DFT results

| Formula | System | Theory | Remark | Core-level Ti 2p binding-energy shift (relative to the same atom without the defect) [eV] |
|---|---|---|---|---|
| TiN(001)/a-HfO₂/TiN(001) stack with 5.2 extra O atoms per nm² | Ti atom (bonded to 5 N at 1.94 to 2.12 Å; 4.1 Å from the defect's centre; 0.3 Å into the electrode from the electrode's outer plane) at H on O's site (2.6 Å into the amorphous HfO2 from the electrode's outer plane) in a stack | LAK ΔSCF on r2SCAN geometries | atoms' shifts narrowly missed their lab check; one small model of the interface; the stack has a lower, rebuilt form; atoms move off their sites | -0.59 |